Task: estimate the HSE06 result for the (110) surface of YPtSb (space group F-43m) (9.2 Å film).
Answer: CBM depth below vacuum 3.50 eV

Task: estimate the HSE06@PBE result for a sheet of SnGeSeTe (space group P21/m) (4 layers).
Answer: CBM depth below vacuum 3.82 eV

Task: estimate the PBEsol result for cadmium at the aluminum position (next to 1 Al and 3 S) in a sheet of ordered AlSe₀.₅S₀.₅ (x_Cd = 7.14%) (remark: doubtful).
Answer: CBM depth below vacuum 5.65 eV

Task: estimate the WC result for the (100) surface of Cd3SeTe2 (space group Imm2) (6.8 Å film).
Answer: CBM depth below vacuum 3.69 eV

Q: What does PBEsol give for the PdSeS (010) surface (space group P2₁2₁2₁) (film thickness 5.8 Å)?
A: The CBM depth below vacuum is 4.65 eV.

In experiments on CdSe (wurtzite, P63mc), the electron affinity is 4.95 eV (300 K).
Q: What does PBE give for the (10-10) surface of wurtzite CdSe (space group P63mc) (14.9 Å film)?
A: The CBM depth below vacuum is 4.58 eV.

Task: estimate the PBE+D3(BJ) result for a sheet of ordered W₀.₅Mo₀.₅S₂ (space group Cm) (2-layer stack) (remark: doubtful).
Answer: CBM depth below vacuum 3.98 eV

Measurements on ZrO2 (phase not stated) find an electron affinity of 2.4 eV.
Task: estimate the HSE06@PBE result for the t-ZrO₂ (100) surface (film thickness 3.6 Å).
Answer: CBM depth below vacuum 1.84 eV

Task: estimate the PBE+D3(BJ) result for a sheet of LiGaCl₄ (lithium gallium chloride) (space group C2/m) (2-layer stack).
Answer: CBM depth below vacuum 4.47 eV

Q: What does r2SCAN give for a sheet of MgSbS3?
A: The CBM depth below vacuum is 4.85 eV.

Q: What does PW91 give for a sheet of 3R-WS₂ (3-layer stack) (remark: doubtful)?
A: The CBM depth below vacuum is 3.92 eV.

Q: What does HSE06@PBE give for a (100) film of Al₂O₃ (aluminum oxide) (roughly 12 Å in thickness, outermost Al sites occupied by Ga)?
A: The CBM depth below vacuum is 2.97 eV.